At the LDA on r²SCAN+rVV10 geometries level, the 6-cation-layer brookite TiO2(001) slab in vacuum (indexed on a 9.2 × 5.4 × 5.1 Å cell, with 2 HF taken up on each face per 50 Å² cell) (remark: not checked against measurements; these methods wrongly put other TiO2 phases below rutile) shows an energy relative to the bulk rutile (P42/mnm) phase and free HF at 0 K of -31.4 meV per cation and an energy of the crystal that it was cut from relative to the bulk rutile (P42/mnm) phase of -31.7 meV per cation.